Calculated properties

indium gallium zinc oxide (#10), defect pair of the F interstitial and Al replacing Ga, Ga and Zn ordered in rows, charge 0, spin 1/2, about C1 symmetry, nucleus: In with 6 O at 2.14 to 2.25 Å, 4.94 Å from the atom with the most spin
functional: DD-PBE0 on HSE06 geometries
net spin on the atom (in its Voronoi cell): 0.000 electrons

amorphous Al$_2$O$_3$ surface bearing 7.2 OH groups per nm², MoF6 adsorbed on a full inhibitor layer of ethanol (bound by EtOH + OH* → C2H5O* + H2O; 5.4 per nm²), 1.11 nm² cell, gas at 10 Pa
functional: transition-state theory on HSE06-D3(BJ)//r²SCAN+rVV10
remark: not checked against measurements; one patch of a glass that a learned potential made; the adsorbed precursor has a lower state, perhaps behind a barrier; the slab has a lower form; with estimated vibrations
log10 of the equilibrium fractional coverage by the intact molecule, ignoring reactions (400 °C): -11.5

an isolated pair of neutral O and Ag atoms, lowest electronic state found, relative to the separate atoms
functional: scalar-relativistic ωB97M-V
remark: not checked against measurements
interaction energy (0.2 Å apart): 7131.7 eV
interaction energy (0.25 Å apart): 4424.5 eV
interaction energy (0.3 Å apart): 2884.1 eV
interaction energy (0.35 Å apart): 1974.3 eV
interaction energy (0.4 Å apart): 1410.1 eV
interaction energy (0.45 Å apart): 1033.0 eV

clean copper (111) surface, (dimethylamino)dimethyl(3,3,3-trifluoropropyl)silane adsorbed, 0.88 nm² cell
functional: r²SCAN+rVV10
remark: crowded by its periodic images
change in the cell's dipole moment on adsorption (positive if its positive end points outward): 0.56 e Å
change in work function on adsorption: -1.13 eV
zero-point correction to the adsorption energy: 0.00 eV
harmonic entropy of adsorption (250 °C, 1 bar): -216 J/(mol K)

amorphous Ga-Zn-O with Ga:Zn = 1:1, Ga atom (neighbours O at 1.81, 1.83, 1.83 and 1.89 Å; nearest metal Zn at 2.81 Å; 6.13 Å from the defect) at an O vacancy holding one H (charge 0; as H on metal; the missing O was bonded to 1 Ga and 2 Zn; nearest metals Zn at 1.5 Å, Zn at 2.1 Å, Ga at 2.7 Å, Ga at 3.0 Å and Ga at 3.4 Å)
functional: HSE06 on r²SCAN geometries
remark: not checked against measurements; a learned potential made the glass; this method's Ga and In couplings were 30 to 70% too small in two measured radicals; the isotropic part lacks core polarization; this form is never the stable one in HSE06
isotropic ⁶⁹Ga hyperfine coupling: 66.5 MHz
principal ⁶⁹Ga hyperfine value (smallest in size): 63.1 MHz
principal ⁶⁹Ga hyperfine value (middle in size): 63.8 MHz
principal ⁶⁹Ga hyperfine value (largest in size): 72.6 MHz

amorphous SiO$_2$ surface bearing 4.1 OH groups per nm², 1,2-ethanedithiol adsorbed, 1.45 nm² cell, gas at 10 Pa
functional: transition-state theory on HSE06-D3(BJ)//r²SCAN+rVV10
remark: not checked against measurements; one patch of a glass that a learned potential made; the slab has a lower form
log10 of the equilibrium fractional coverage by the intact molecule, ignoring reactions (250 °C): -3.4

gas-phase reaction CH3N(CH3)CHO → CH3N(CH2)CHO + H
functional: PBE0-D3(BJ)
remark: not checked against measurements
reaction enthalpy at 298 K: 375.2 kJ/mol
reaction entropy at 298 K and 1 bar: 116 J/(mol K)

gas-phase reaction CoCp(CO) + HOSiH2OSiH2OH → CoH(OSiH2OSiH2OH)Cp(CO), second reactant: a molecular model of a pair of neighbouring silanols; surface modeled: silica
functional: ωB97X-D3(BJ)
Hirshfeld charge on the Co in the first reactant: 0.15 e
H-O distance (reacting bond in the second reactant): 0.97 Å
H-O Mayer bond order (reacting bond in the second reactant): 0.93